First-principles data

Within an optimally tuned hybrid (PBE-based, with a spin-orbit correction), SrGeO2 [Pmmn] is found to have a calculated direct–fundamental bandgap difference (optimally tuned hybrid functional) of 0.00 eV. Ba1 O9 V4 [P2/c] was studied in r2SCAN+U, where its net magnetic moment μ equals 0.00 μ_B/atom. Within r2SCAN, O7 Sm3 W1 [C222₁] is found to have a volumetric mass density of 8.08 g/cm3 and a decomposition energy (negative if stable) of 46 meV per atom. Zr5InPb3 [P63/mcm] was studied in r2SCAN, where its volume per atom equals 22.9 Å^3/atom. O32 Si1 Sn3 Ti12 [C2] was studied in r2SCANh, where its net magnetic moment μ equals 0.00 μ_B/atom. In1 Sc1 Te3 [Cmc2₁] was studied in HSE06, where its calculated smallest direct gap equals 1.20 eV. Within a learned potential, on slabs that it relaxed and DFT didn't, Pb1 Ti3 [P6₃/mmc] is found to have a ⟨γ⟩_Wulff (MLIP-relaxed slabs, not DFT-relaxed) of 1.72 J/m², an area fraction of the dominant facet family in the Wulff shape (MLIP-relaxed slabs, no DFT relaxation) of 32.9 %, an equilibrium crystal shape (ECS) flatness (slabs relaxed by ML potential, not DFT) of 1, an equilibrium crystal shape (ECS) elongation from MLFF-relaxed slabs without DFT relaxation of 1.11 and an equilibrium morphology sphericity (slabs optimised by ML potential, not by DFT) of 0.94. Within r2SCANh, Ge1 Mg15 S8 Se8 [Fmm2] is found to have a calculated band gap of 2.52 eV. Within HSE06, ideal beta-cristobalite silicon(IV) oxide is found to have a net magnetic moment μ of 0.00 μ_B/atom. Within r2SCAN with independent particles and G0W0's gap, La1 Li3 P2 [P3̄m1] (gap: G0W0, wavelength: 589, thickness: 500) is found to have a polarization anisotropy of the absorption onset of 0.02 eV, a linear absorption coefficient at a wavelength of 589 nm of 18.31 per μm, a maximum theoretical power conversion efficiency (PCE) of a solar absorber layer 500 nm thick of 18.3 % and an independent-particle electronic dielectric constant of 9.69. Within r2SCAN+rVV10, Tl9SbTe6 [I4] is found to have a net magnetic moment μ of 0.00 μ_B/atom. Within r2SCAN, Ir2 Mg1 Tb2 [C2/c] is found to have a volume per atom of 21.2 Å^3/atom. CuHg2InS4 [Pmn21] was studied in r2SCAN, where its volume per atom equals 23.5 Å^3/atom. The (100) face of rock-salt columbium carbide [Fm3̄m] was studied in RPBE, where its E_ad of H using RPBE equals 0.41 eV. A V_Co⁰ center in Co3 Fe2 Si1 [P3̄m1] (at the Co-rich extreme) was studied in r2SCAN, where its energy of formation equals 1.39 eV. The (10-11) surface of RbMo6Se7 [R-3] was studied in r2SCAN (remark: on (10−11), O next to Mo, H to Se), where its H₂O dissociation barrier starting from the gas-phase molecule at the r2SCAN level equals 0.30 eV, its DFT-r2SCAN reaction barrier for H₂O dissociation from the adsorbed molecular precursor equals 1.10 eV, its E_TS for H₂O dissociation in r2SCAN equals 0.3 eV and its E_FS(H₂O dissociation, adjacent fragments, r²SCAN) equals 0.26 eV.